Within r²SCAN+rVV10, Ag<sub>2</sub>BeGeSe<sub>4</sub> in No. 82 is found to have a rigidity modulus of 15 GPa and a Young's modulus of 42 GPa.
Within DFT (r2SCAN), Gd4C2Cl5 in Immm is found to have a bulk modulus B<sub>0</sub> of 42 GPa.
Within DFT (r2SCAN), Zn<sub>2</sub>TaN<sub>3</sub> (100) in No. 36 is found to have a γ<sub>surf</sub> of 1.1 J/m².
wolframite-type scandium tantalate was studied in DFT (r2SCAN), where its energy of the self-trapped electron level below the conduction band edge equals 1.19 eV, its self-trapping energy of the electron polaron equals 0.41 eV and its depth of the self-trapped electron level on Ta equals 1.19 eV.